Computed values

## Al₇Sb₅As₂ (R3m), +2% (0001) biaxial strain
r2SCAN meta-GGA results
strain normal to the (0001) plane: -0.979 %

## BaCd₃O₄ (Cmmm)
r2SCAN meta-GGA results
density: 7.474 g/cm³
mean distance to the nearest neighbour: 2.404 Å
lattice constant a: 6.945 Å
lattice constant b: 9.840 Å
lattice constant c: 3.501 Å
mean distance from the Ba site to its 6 nearest neighbours: 2.585 Å

## Ga₂Ba₃Ge₂ (Immm), -2.4% (001) biaxial strain
GGA-PBEsol results
volume: 29 Å³/atom

## CoAg2PdIn2 (P3m1)
r2SCAN meta-GGA results
density: 9.835 g/cm³
mean distance to the nearest neighbour: 2.770 Å
lattice constant a: 4.549 Å
lattice constant c: 5.754 Å
mean distance from the Pd site to its 14 nearest neighbours: 3.005 Å

## BaKSb (F-43m)
HSE06 hybrid DFT results
mean electron mass: 0.23 m_e

## Cu₈CaBaAs₄ (C2/m)
MACE-MPA-0 (machine-learned potential) results
bulk modulus: 52 GPa

## MnNaSb₂ (P4/nmm)
PET-OMat-S (machine-learned potential) results
energy of formation: 0.0 eV/atom

## WTe3 (Cmcm)
r2SCAN+rVV10 results
bulk modulus: 47 GPa

## NaCaSbCl6 (P312)
r2SCAN meta-GGA results
computed smallest direct gap: 3.651 eV

## HfWS₄ (Cmm2)
optB88-vdW results
energy of formation: -1.3 eV/atom

## Pt₄S (P-42₁c), pressurized to 10 GPa
MACE-MPA-0 (machine-learned potential) results
volume: 15 Å³/atom

## fluorite-type In₂Au, -1.5% (110) biaxial strain
HSE06 hybrid DFT results
density of states within about 0.2 eV of the Fermi level: 0.302 states/eV per atom
mean Fermi velocity: 13.51 10⁵ m/s
mean in-plane stress, positive in tension: -1.640 GPa

## Zn₃Mn₂Hf (P4/mmm)
HSEsol results
remark: not the ground state
computed band gap: 0.0 eV

## AlFeCu₂ (Fm-3m)
r2SCAN+SOC results
remark: not the ground state
net moment: 0.7 μB/atom

## PdPt₇ (Fm-3m), pressurized to 6 GPa
GGA-PBEsol results
density of states within about 0.2 eV of the Fermi level: 1.764 states/eV per atom

## Ru5Co3 (Im-3m)
HSE06 hybrid DFT results
remark: doubtful: it includes the strain energy of another functional's geometry
energy of formation: 0.0 eV/atom